With MACE-MPA-0 (machine-learned potential), we obtain for GeSi3 (C2/m) a formation energy per atom of 0.0 eV atom⁻¹.

With r²SCAN, we obtain for galena (PbS) (#225) (remark: doubtful: it includes the strain energy of another functional's geometry) a formation energy per atom of -0.7 eV atom⁻¹. Experiment gives it a formation enthalpy of -100 kJ/mol (298 K).

Calculations on Ca<sub>2</sub>Ti<sub>2</sub>O<sub>5</sub>S (#38) with r2SCAN+rVV10 yield a formation energy per atom of -3.2 eV atom⁻¹.

With GGA-PBEsol, we obtain for Sc<sub>3</sub>In<sub>2</sub>N<sub>5</sub> (#139) a formation energy per atom of -1.1 eV atom⁻¹.

Calculations on an atomically thin sheet of AgGaBr<sub>4</sub> (#12) (1 monolayer) with LDA (remark: doubtful: it includes the strain energy of another functional's geometry) yield a formation energy per atom of -0.8 eV atom⁻¹.

Calculations on Sn<sub>3</sub>CGe<sub>2</sub> (#156) with r²SCAN yield a formation energy per atom of 0.5 eV atom⁻¹.

With GGA-PBE, we obtain for SnGe<sub>2</sub>Se<sub>3</sub> (#156) (remark: doubtful: it includes the strain energy of another functional's geometry) a formation energy per atom of -0.3 eV atom⁻¹.

With GGA-PBEsol, we obtain for Co<sub>2</sub>AlSi<sub>2</sub> (#164) (remark: doubtful: it includes the strain energy of another functional's geometry) a formation energy per atom of -0.6 eV atom⁻¹.

With GGA-PBE, we obtain for Pb<sub>5</sub>S<sub>4</sub>Se (#166) a formation energy per atom of -0.6 eV atom⁻¹.

With LDA, we obtain for TiGe<sub>2</sub>O<sub>6</sub> (#5) a formation energy per atom of -2.3 eV atom⁻¹.

With r²SCAN, we obtain for NbW<sub>3</sub>Se<sub>3</sub>S<sub>5</sub> (#6) (remark: doubtful: it includes the strain energy of another functional's geometry) a formation energy per atom of -0.7 eV atom⁻¹.

Calculations on an atomically thin sheet of α-PbO (1 monolayer) with LDA yield a formation energy per atom of -1.2 eV atom⁻¹.

Calculations on TaNb<sub>5</sub>N<sub>6</sub> (#189) with GGA-PBE (remark: doubtful: it includes the strain energy of another functional's geometry) yield a formation energy per atom of -1.1 eV atom⁻¹.

Calculations on Si<sub>5</sub>GeN<sub>8</sub> (#82) with MACE-MPA-0 (machine-learned potential) yield a formation energy per atom of -0.9 eV atom⁻¹.

With r²SCAN, we obtain for ZrPtGe<sub>2</sub> (#31) a formation energy per atom of -0.6 eV atom⁻¹.

Calculations on an atomically thin sheet of In<sub>2</sub>Ga<sub>2</sub>Te<sub>2</sub>SeS with GGA-PBE yield a formation energy per atom of -0.4 eV atom⁻¹.